Computed values

## titanium tetrafluoride (P21/c)
r2SCAN + spin-orbit coupling results
valence-band spin splitting: 0.00 meV
valence-band spin-splitting strength αv: 0.00 eV Å
conduction band spin-splitting energy: 0.00 meV
SOC-induced spin-splitting parameter α (conduction band): 0.00 eV Å

## CaLa5Te6 (C2/m)
r2SCAN+rVV10 results
Te 5p-band center vs. EF (occupied states): -3.98 eV